Simulation summary

Crystal & System & Functional & Result \\
\hline
gaseous NbCl5(CO)⁺ & doublet, cation of: carbonylpentachloroniobium & ωB97X-D3(BJ) & shortest distance from the central niobium atom to a ligand chlorine atom 2.194 Å; longest centre–ligand distance r_max(Nb–Cl) 2.430 Å; Nb–C distance 2.469 Å; minimum bond angle θ(C–Nb–Cl) 78 deg; maximum C–Nb–Cl valence angle 175 deg; smallest angle subtended at niobium by two bonded chlorine atoms 63 deg \\
gaseous NbCl5(C2H4) & - & PBE0-D3(BJ) & shortest Nb-Cl bond length (center to ligand) 2.241 Å; longest center-to-ligand Nb-Cl distance 2.320 Å; R(Nb-C), central atom-ligand 2.977 Å; IAO charge on the central Nb 1.29 e; Bader partial charge on the Nb centre 2.44 e \\
gaseous NbCl4(NMe2) & - & PBE0-D3(BJ) & shortest Nb-Cl bond length (center to ligand) 2.298 Å; longest center-to-ligand Nb-Cl distance 2.347 Å; R(Nb-N), central atom-ligand 1.894 Å; IAO charge on the central Nb 1.34 e; Bader partial charge on the Nb centre 2.45 e \\
gaseous NbCl5(OH2) & - & PBE0-D3(BJ) & shortest Nb-Cl bond length (center to ligand) 2.246 Å; longest center-to-ligand Nb-Cl distance 2.338 Å; R(Nb-O), central atom-ligand 2.328 Å; IAO charge on the central Nb 1.31 e; Bader partial charge on the Nb centre 2.51 e \\